Computed values

When YCuSe2 (C2/m) is calculated with r²SCAN shifted to the HSE06 gap, the principal refractive index at 589 nm (axis inclined 9° to c) is 3.10, the refractive index along the b axis at 589 nm is 3.17 and the 589 nm index of refraction with vibration direction approximately normal to (100) is 3.29. We ran r²SCAN shifted to the HSE06 gap on LiY2NbO6 (P21/c) and found that its principal refractive index at 589 nm (axis inclined 6° to c) is 2.06, its refractive index along the b axis at 589 nm is 2.11 and its 589 nm index of refraction with vibration direction approximately normal to (100) is 2.12. When PdSiTe3 (C2/m) is calculated with r²SCAN+rVV10 shifted to the HSE06 gap, the RI at 589 nm (vibration direction 17° from a) is 3.54, the principal refractive index at 589 nm (axis inclined 31° to c) is 4.62 and the refractive index along the b axis at 589 nm is 5.86. When Li2BaTcCl8 (P-1) is calculated with r²SCAN+rVV10 shifted to the HSE06 gap, the principal refractive index at 589 nm (axis inclined 57° to c) is 1.89, the refractive index at 589 nm for light polarized at 36° to b is 1.96 and the RI at 589 nm (vibration direction 22° from a) is 1.99.